{"compound": "rubidium lithium neptunium selenide Rb2Li2NpSe4", "space_group": "C2/m", "method": "r²SCAN+rVV10", "electron density of states mass [m_e]": 10, "effective density of conduction states at 300 K [per cm³]": 8.4e+20, "distance to the next conduction band of its spin [eV]": 0.00, "hole mass [m_e]": 2.4, "hole density of states mass [m_e]": 2.6, "effective density of valence states at 300 K [per cm³]": 1e+20}
{"compound": "LiY4Ru3 intermetallic", "space_group": "P4/mmm", "method": "DFT (r2SCAN)", "nearest neighbours (Y–Ru) [Å]": 2.93, "nearest neighbours (Li–Y) [Å]": 3.02}
{"compound": "Cs2ReI4Cl2", "space_group": "C2/m", "method": "r²SCAN+rVV10 shifted to the HSE06 gap", "refractive index at long wavelengths": 2.09, "electronic permittivity": 4.39, "refractive index at 589 nm": 2.29, "birefringence at long wavelengths": 0.200, "birefringence at 589 nm": 0.362, "onset of direct absorption at 1 per μm [eV]": 2.48}
{"compound": "magnesium silver antimonide MgAg2Sb", "space_group": "P4/mmm", "method": "DFT (r2SCAN)", "reflectance (450 nm) [%]": 65, "reflectance (550 nm) [%]": 60, "reflectance (633 nm) [%]": 58, "reflectance (650 nm) [%]": 58}
{"compound": "Ca2CuGa3 intermetallic", "space_group": "Cm", "method": "DFT (r2SCAN)", "interband ε2 (3 eV)": 12, "interband ε2 (5 eV)": 5.3}
{"compound": "Sr5Au2Sn intermetallic", "space_group": "I4/mcm", "method": "DFT (r2SCAN)", "bulk modulus [GPa]": 31}
{"compound": "calcium metaniobate (CaNb2O6)", "space_group": "Pbam", "method": "DFT (r2SCAN)", "mean Bader basin volume (Ca) [Å³]": 13.1, "mean Bader basin volume (Nb) [Å³]": 9.2, "mean Bader basin volume (O) [Å³]": 14.4}
{"compound": "sodium plutonium bromide NaPu2Br6", "space_group": "R3", "method": "r²SCAN+U", "mean Bader basin volume (Na) [Å³]": 10.0, "mean Bader basin volume (Pu) [Å³]": 23.5, "mean Bader basin volume (Br) [Å³]": 43.1}